Computed values

| Compound | Space group | Functional | Remark | Formation energy referenced to the Ibam phases of K2PbSb2 and K2PbBi2 [meV/atom] |
|---|---|---|---|---|
| K4Pb2Bi3Sb | Cm | optB86b-vdW | doubtful: it includes the strain energy of another functional's geometry | 0.468 |